Simulation summary

an isolated pair of neutral B and P atoms, lowest electronic state found, relative to the separate atoms by scalar-relativistic MP2 (remark: not checked against measurements; less sure, as one determinant describes the pair poorly) => interaction energy at a separation of 0.15 Å 3018.1 eV
a 5-atom Al cluster on bare monoclinic HfO2(-111), lowest heaped or upright form by r²SCAN+rVV10 => d_min(Al-Al) in the cluster 2.50 Å, d_min to surface O 1.79 Å, net Hirshfeld spin moment of the cluster 0.6 μB, energy to detach the cluster from the support with its shape held frozen (positive if bound) 5.71 eV
fcc Rh Σ5 (310)[001] symmetric tilt grain boundary with Al segregant, substitutional at Rh site, 1.09 solute atoms/nm² by PBEsol + Landauer transport (remark: the same calculation in r2SCAN missed its lab check on pure metals' clean boundaries; may not be converged) => increase in resistance-area product over the clean boundary 0.016 fΩ m², area-normalized resistance 0.559 fΩ m², mean reflection coefficient for electrons 56.8 %, areal Landauer conductance 1.016 ×10¹⁵ S/m²
bare Ru(0001), reaction Hf(OtBu)4 → Hf(OtBu)3* + OtBu* (Hf(OtBu)4 = tetrakis(tert-butoxo)hafnium) at a full inhibitor layer of (dimethylamino)trimethylsilane (bound by SiMe3(NMe2) → SiC5H14N* + ½ H2; 1.9 per nm²), less one molecule per cell,, 1.57 nm² cell by r²SCAN+rVV10 (remark: not checked against measurements) => adsorbed-product state energy with respect to the isolated reactants -0.45 eV
Si dangling bond (backed by two Si and one Ge) with added H near the interface of HfO2/SiO2 on Si0.5Ge0.5(001) strained to Si, 0.6 Å from interface 1 into the Si0.5Ge0.5, whose upper (001) face abuts SiO2 by HISS (remark: one site in one model; a lower structure may be missing; the same calculation in HSE06 missed its lab check) => energy required to remove the H atom to a free neutral atom at fixed defect charge 0 3.52 eV, E_bind(H) (relative to the isolated atom, εF at the VBM of Si0.5Ge0.5, positive if exothermic) 3.52 eV, H binding energy relative to the gas-phase atom (positive when bound, EF midway between the VBM and CBM of Si0.5Ge0.5) 3.52 eV, energy gain on capture of a neutral H atom from vacuum (Fermi level at the Si0.5Ge0.5 conduction-band minimum, positive if exothermic) 3.14 eV
gaseous GeH2F, name: fluorogermyl radical by ωB97X-D3(BJ) => Hirshfeld atomic charge of Ge 0.34 e, Hirshfeld charge per H atom -0.04 e, Hirshfeld atomic charge of F -0.25 e, spin population (Hirshfeld) of the germanium atom 0.77, Hirshfeld Nα − Nβ for each H atom 0.08, spin population (Hirshfeld) of the fluorine atom 0.07
Ti-substituted Pca2₁ Hf0.5Zr0.5O2, 6.25% of cation sites, (001) film, +3% biaxial strain, Hf15Zr15Ti2O64 SQS cell, single domain, axis 1 = long axis, axis 3 ∥ P (fluorite reference) by PBEsol (remark: not checked against measurements) => C44 74 GPa, C55 17 GPa, C66 74 GPa
initially bare Si0.5Ge0.5(100), with buckled dimers (p(2×2)), after adsorbing 4.9 F per nm², removal of one surface atom as SiF3(g), 1.23 nm² slab cell by r²SCAN+rVV10 (remark: not checked against measurements; a rebuilt layer, which a real surface needn't reach; an upper bound; one random arrangement of the alloy) => E_removal (easiest site found, any ligands from the surface) 2.82 eV
gaseous Ti(iPr)(OMe)3, name: isopropyltrimethoxotitanium by PBE0-D3(BJ)//ωB97X-D3(BJ) (remark: not checked against measurements) => vertical ionization potential 7.98 eV, adiabatic ionization energy 7.15 eV, EA (adiabatic) 0.26 eV, anion VDE 1.03 eV
cubic Au3Cd (Pm-3m) by r²SCAN + SOC (remark: not checked against measurements) => squared intraband plasma frequency in energy units, ħ²ω_p² 69.2 eV²
SiH4 adsorbed on Si-terminated CoSi2(111) precovered with 3.6 CO per nm², 1.12 nm² cell by RPBE//rev-vdW-DF2 (remark: the same calculation in rev-vdW-DF2 missed its lab check on clean surfaces) => adsorption energy (negative values indicate binding) 0.12 eV, adsorption energy difference from the bare surface (positive if weaker) 0.02 eV
CH3NH2(a) → CH3NH(a) + H(a) on the Ni(111) facet by rev-vdW-DF2 (remark: not checked against measurements) => ΔE_rxn (species adsorbed separately) 0.04 eV
low quartz (SiO2), P_Si-B_Si, charge +1, spin 1/2, about C1 symmetry, nucleus: B with 4 O at 1.39 to 1.51 Å, part of the defect, 1.47 Å from the atom with the most spin by PBEsol on HSE06 geometries => ¹¹B Fermi contact term A_iso -14.1 MHz, ¹¹B anisotropic hyperfine constant b (A∥ = a + 2b) -2.05 MHz, e²qQ/h for ¹¹B -0.98 MHz, atomic spin population (Voronoi partitioning) -0.011 electrons
α-PbO2-type TiO2 with 1 Be for Ti and 2 Ta for Ti in 16 formula units, lowest arrangement found, stress-free by r²SCAN+rVV10 (remark: this method missed its lab check; the rutile cell is partly reconstructed; the rutile cell can't hold a distortion that may lower it; the α-PbO2-type cell is partly reconstructed; these methods wrongly put other TiO2 phases below rutile; the α-PbO2-type cell's phonons weren't tested) => energy difference ΔE relative to the rutile structure -9.7 meV per formula unit
Hf0.5Zr0.5O2 (polar orthorhombic, No. 29) doped with Gd and Ta on 6.25% and 6.25% of the cation sites respectively, unstressed, disorder represented by a single Hf14Zr14Gd2Ta2O64 quasirandom cell by r²SCAN (remark: not checked against measurements) => a 5.277 Å, b lattice parameter 5.068 Å, c lattice parameter 5.094 Å
gaseous TaCl4⁺, singlet, cation of: tantalum tetrachloride by ωB97X-D3(BJ) => Hirshfeld atomic charge of Ta 0.76 e, Hirshfeld charge per Cl atom 0.06 e
α-GaN, Co_i center, charge +2, spin 3/2, about C3v symmetry, nucleus: Ga with 4 N at 1.93 to 2.00 Å, 4.03 Å from the atom with the most spin, mean of 3 alike by PBEsol on HSE06 geometries => CQ(⁶⁹Ga) 19.9 MHz, atomic spin population (Voronoi partitioning) 0.018 electrons
α-Al2O3, Cu_Al center, charge -1, spin 1/2, about C1 symmetry, nucleus: O with 3 Al at 1.81 to 1.91 Å and 1 Cu at 1.98 Å, 1.98 Å from the atom with the most spin, mean of 2 alike by HSE06 => isotropic part of the ¹⁷O hyperfine tensor -11.9 MHz, ¹⁷O dipolar hyperfine coupling T (A∥ = a_iso + 2T) -4.68 MHz, e²qQ/h for ¹⁷O 2.17 MHz, quadrupole asymmetry parameter 0.56, atomic spin population (Voronoi partitioning) 0.019 electrons, s contribution to the site's PAW-sphere spin magnetisation 0.002 electrons
Si-doped GaAs (F-43m, 3.4×10²⁰ cm⁻³, 1.56% of Ga sites substituted), non-SOC calculation, ordered array of neutral impurities, host at its undoped r2SCAN lattice constants by TASK on r²SCAN geometries (remark: not checked against measurements) => penetration of the Fermi level into the rigid conduction band of the undoped host filled with as many electrons 0.539 eV, density of states at the Fermi energy for a rigid-band model of the pristine host with equal electron density 2.5e+21 per eV per cm³
gas-phase dissociative ionization e⁻ + SnCpCl3 → SnCpCl2⁺ + Cl + 2 e⁻ by ωB97M-V//ωB97X-D3(BJ) (remark: not checked against measurements) => 0 K thermochemical threshold energy 11.03 eV
ZrO2(-111) (monoclinic, clean surface), ordered monolayer of the phosphonic acid C4H11O3P (R-PO(OH)2 → RPO3H* + H*, R = butyl, H* on a surface anion), 2-molecule cell, 4.51 molecules/nm² by optB88-vdW on rev-vdW-DF2 geometries (remark: this kind of calculation missed its lab check; such changes were mostly too negative; a proton has passed between the heads, so the equation gives their average form) => change in work function after coating, taken as the vacuum-level step with band bending neglected -1.19 eV
beta-Si3N4 (P63/m), P_N center, charge -1, spin 1/2, on the N site with 3 Si at a mean 1.74 Å, about C1 symmetry, nucleus: Si with 4 N at 1.73 to 1.75 Å, 3.16 Å from the atom with the most spin by HSE06 (remark: this charge is never the stable one) => atomic spin population (Voronoi partitioning) 0.021 electrons, s contribution to the site's PAW-sphere spin magnetisation 0.009 electrons, l = 1 component of the spin population in the atom's PAW sphere 0.010 electrons, d contribution to the site's PAW-sphere spin magnetisation 0.001 electrons
bare (110) face of tungsten, reaction AlCl3 → AlCl2* + Cl* at a full inhibitor layer of butanethiol (bound by BuSH → C4H9* + S* + ½ H2; 2.7 per nm²), less one molecule per cell,, 1.48 nm² periodic slab, gas held at 10 Pa by transition-state theory on rev-vdW-DF2//r²SCAN+rVV10 (remark: not checked against measurements; an upper limit; with estimated vibrations) => log10 of the reaction probability per impingement at T = 250 °C 0.0
reaction MoH2(EtCp)* → MoH2* + (EtCp)* on Mo(110) by harmonic transition-state theory on r²SCAN+rVV10//rev-vdW-DF2 (remark: the same calculation in rev-vdW-DF2 missed its lab check on barriers; a much lower path may exist; DFT didn't follow the whole path) => log10 kf(200 °C) in s⁻¹ -2.6, log10 kf(300 °C) in s⁻¹ 0.1, log10 kf(400 °C) in s⁻¹ 2.0, log10(k_rev/s⁻¹) at 300 °C, per site at unit coverages 1.0
interstitial O2 in low-density a-InGaZnO4 (5.24 g/cm³), site next to a void, relaxing at q = 0 to triplet O2 with no O–metal bonds, Fermi level at the CBM, referenced to gas-phase O2 by r²SCAN (remark: a learned potential made the glass; not checked against measurements, and a related check on crystals missed; without dispersion; one site in one model) => E^f (q = 0) -0.16 eV, E^f (q = -1) -0.38 eV, E^f (q = -2) -0.58 eV
β-Ga2O3, Cu_Ga center, Ga site surrounded by 6 O atoms averaging 2.00 Å away, m_tot(q = 0) = 2 μB, m_tot(q = -1) = 1 μB by HISS (remark: such values missed their lab check) => vertical emission energy for recombination of a conduction band electron with the defect in charge state 0 1.98 eV, vertical electron photoionization energy of the defect in charge state -1 4.15 eV
GaMe3 adsorbed on Ge(100)-(2×1), with one OH and one H on each dimer, and every OH on the same side of the row, coverage 0.78 per nm², reacted: split into GaC2H7O (with OH from the surface, on O) and CH3 (on Ge), 1 Ga-C bond opened by HSE06-D3//r²SCAN+rVV10 (remark: not checked against measurements; other products may be lower) => ΔE_ads, reactive, from the gas phase (exothermic < 0) -1.70 eV
gas-phase ion-pair formation e⁻ + InMe3(thf) → InMe2(thf)⁺ + CH3⁻ + e⁻, thf: tetrahydrofuran by r²SCAN-D4//ωB97X-D3(BJ) (remark: not checked against measurements) => 0 K thermochemical threshold energy 7.55 eV
non-crystalline In–Ga–Zn oxide with [In]:[Ga]:[Zn] = 5:1:6, O atom (bonded to 1 Ga and 2 Zn; to 1 In, 1 Ga and 2 Zn without the defect; 2.92 Å from the defect) at an O vacancy (charge +2; the missing O was bonded to 1 In, 1 Ga and 1 Zn; nearest metals Zn at 2.4 Å, Ga at 2.7 Å, In at 2.8 Å, Zn at 3.2 Å and Zn at 3.3 Å) by LAK on r²SCAN geometries (remark: such values missed their lab check; a learned potential made the glass) => ¹⁷O C_Q 3.83 MHz
O-deficient, Gd-doped monoclinic Hf0.5Zr0.5O2 (P21/c), 6.25% of cation sites holding Gd and 1.56% of O sites empty for charge neutrality, film constrained in plane to the (111) net of the polar phase, biaxially strained by +3%, own lowest-energy orientation, alloy modeled by one Hf15Zr15Gd2O63 SQS by r²SCAN (remark: not checked against measurements) => mean static dielectric constant at fixed strain 20.0, clamped out-of-plane static dielectric constant, long axis tilted ~55° and 2-fold axis ~55° from the film normal, the normal lying within the obtuse angle 19.9, mean electronic dielectric constant 4.74, smallest principal component of the clamped static dielectric tensor 16.6, intermediate principal value of the clamped static dielectric tensor 20.8, largest principal low-frequency dielectric constant, clamped (fixed strain) 22.6
Co + As system (two neutral atoms in free space), lowest-lying state found, taken as positive with the positive pole at As by scalar-relativistic r²SCAN => dipole moment with the atoms 2 Å apart -3.03 D
Ga3≡N• dangling bond near the Si3N4/polar GaN interfaces, 0.8 Å into the GaN from interface 2, the N face, (000-1), of GaN against Si3N4, total charge 0, reaction: N-H + H′2 → N-H′ + HH′ by RPBE + transition-state theory with a kT/h prefactor (remark: one path at one site in one model; more than one step, with one saddle converged; not checked against measurements) => base-10 logarithm of the zero-point-corrected forward rate in s⁻¹ at 125 °C -3.7, base-10 logarithm of the zero-point-corrected forward rate in s⁻¹ at 400 °C 3.3, log10 k_−1 (k_−1 in s⁻¹, reverse step, ZPE-corrected) at 125 °C -3.7, log10 k_−1 (k_−1 in s⁻¹, reverse step, ZPE-corrected) at 400 °C 3.3